formula, system, functional, remark, result
"hydroxylated monoclinic HfO2(-111), with 2.3 terminal OH and 2.3 bridging OH per nm²", "bis(cyclopentadienyl)ruthenium adsorbed, 1.31 nm² cell", optB88-vdW//r2SCAN+rVV10, not checked against measurements; the reference surface relaxed to a lower form, molecular adsorption energy (negative if bound) -0.83 eV
bare TiN(100), "reaction MoO2Cl2 → MoO2Cl* + Cl* at a full inhibitor layer of 1,2-ethanedithiol (bound by ethanedithiol → C2H5S2* + ½ H2; 3.4 per nm²), less one molecule per cell,, 1.78 nm² cell", rev-vdW-DF2//r2SCAN+rVV10, not checked against measurements; other bonds change too; the reference layer relaxed to a lower form, reaction energy (from the separated reactants to the adsorbed products) -3.07 eV
bare Ru(0001), "reaction Cu(dmap)2 → C10H23CuN2O2* + H* (by C-H scission; Cu(dmap)2 = bis(1-dimethylamino-2-propoxo)copper), 1.57 nm² cell, gas at 10 Pa", transition-state theory on rev-vdW-DF2//r2SCAN+rVV10, this method missed its lab check on sticking probabilities; assumes that the H is carried off; other bonds change too; the adsorbed molecule has a nearly broken bond, "log10 of the net rate per site in s⁻¹, ignoring competing reactions (150 °C) 4.2; log10 of the net rate per site in s⁻¹, ignoring competing reactions (250 °C) 4.1; log10 of the net rate per site in s⁻¹, ignoring competing reactions (350 °C) 4.1; log10 of the net rate per site in s⁻¹, ignoring competing reactions (450 °C) 4.1"
clean W(110), "reaction [C8H18O3P]* + MoCl5 → Cl* + [C8H18O3P]MoCl4* at a full inhibitor layer of octylphosphonic acid (bound by OctPO3H2 → PC8H18O3* + ½ H2; 5.4 per nm²), less one molecule per cell,, 1.48 nm² periodic slab, gas held at 10 Pa", transition-state theory on optB88-vdW//r2SCAN+rVV10, "not checked against measurements; from a constrained structure, not a true saddle; the adsorbed precursor is ionized, so this holds only at about one per cell; the product can fall back, so it assumes a further step that takes 1 s; the reference layer relaxed to a lower form; with estimated vibrations", "log10 of the net rate per site in s⁻¹, ignoring competing reactions (250 °C) 2.5; log10 of the net rate per site in s⁻¹, ignoring competing reactions (400 °C) 0.1; log10 of the net rate per site in s⁻¹, ignoring competing reactions (550 °C) -2.4"
amorphous SiO₂ surface bearing 4.1 OH groups per nm², "reaction O-[C10H23Si]* + HfCl4 → O-HfCl3* + [C10H23Si]Cl at a full inhibitor layer of (dimethylamino)dimethyl(octyl)silane (bound by SiMe2(nOct)(NMe2) + H* → SiC10H23* + C2H7N; 2.8 per nm²), less one molecule per cell,, 1.45 nm² of surface per supercell", rev-vdW-DF2//r2SCAN+rVV10, not checked against measurements; one patch of a glass that a learned potential made; the reference layer relaxed to a lower form; the slab has a lower form, reaction energy (from the separated reactants to the adsorbed products) 0.14 eV
clean Mo(110), "reaction Ru(tmm)(CO)3 → Ru(tmm)(CO)2* + CO* (Ru(tmm)(CO)3 = tricarbonyl(trimethylenemethane)ruthenium) at a full inhibitor layer of acetic acid (bound by AcOH → C2H3O* + O* + ½ H2; 3.9 per nm²), less one molecule per cell,, 1.54 nm² periodic slab, gas held at 10 Pa", transition-state theory on optB88-vdW//r2SCAN+rVV10, "not checked against measurements; from a constrained structure, not a true saddle; the inhibitors move aside, over an unknown barrier; the top is only an upper limit; the top may be a constrained point on the way into the layer; with estimated vibrations", log10 of the rate constant of the reaction from the adsorbed state in s⁻¹ (250 °C) -0.9
clean Cu(111), "reaction [C6H6N]* + Ta(NMe2)5 → NMe2* + [C6H6N]Ta(NMe2)4 (Ta(NMe2)5 = pentakis(dimethylamido)tantalum) at a full inhibitor layer of aniline (bound by aniline → C6H6N* + ½ H2; 5.4 per nm²), less one molecule per cell,, 1.48 nm² periodic slab, gas held at 10 Pa", transition-state theory on optB88-vdW//r2SCAN+rVV10, "not checked against measurements; a surface atom is drawn up, over an unknown barrier; an inhibitor lifts off the surface, over an unknown barrier; from a constrained structure, not a true saddle; the products lie above the transition state; with estimated vibrations", "log10 of the net rate per site in s⁻¹, ignoring competing reactions (150 °C) -17.0; log10 of the net rate per site in s⁻¹, ignoring competing reactions (250 °C) -13.3; log10 of the net rate per site in s⁻¹, ignoring competing reactions (350 °C) -10.8"